Ta$_2$Si (I4/mcm), beryllium atom occupying a silicon lattice site, 1 out of 8; HSE06; DOS within ~0.4 eV of E$_F$ 0.417 states/eV per atom
YPt$_5$As (P4/mmm); r²SCAN; DOS within ~0.4 eV of E$_F$ 0.250 states/eV per atom
AuAl$_7$ (Fm-3m), neutral vacancy on the gold sublattice, 64-atom supercell; r2SCAN-L; DOS within ~0.4 eV of E$_F$ 0.365 states/eV per atom
Y$_2$Ni$_4$AlGe$_3$ (P-4m2); r2SCAN+rVV10; DOS within ~0.4 eV of E$_F$ 0.573 states/eV per atom
phi-AgIn2 (I4/mcm), As substituting for In, 1 in 16; MS0; DOS within ~0.4 eV of E$_F$ 0.349 states/eV per atom
Ca2Rh3Zn (R-3m); HSE06; DOS within ~0.4 eV of E$_F$ 0.428 states/eV per atom
Sr$_3$Ti$_2$RuO$_9$ (P-3m1); r2SCAN+rVV10; DOS within ~0.4 eV of E$_F$ 0.150 states/eV per atom; spin polarization around the Fermi energy -97.89 %; maximum local spin moment 1.245 Bohr magnetons
ordered Sr$_{0.375}$Ca$_{0.625}$ (Cmmm); LDA; DOS within ~0.4 eV of E$_F$ 1.339 states/eV per atom